Crystal	Symmetry	System	Functional	Remark	Result
CrSi2-type TaGe2(0001) surface	-	11.2 Å thick layer	PBE	-	work function 4.2 eV
Cu1 La1 O1 S1(100) surface	P4/nmm	3.9 Å thick layer	LDA	doubtful: it includes the strain energy of another functional's geometry	surface energy per unit area 0.9 J m-2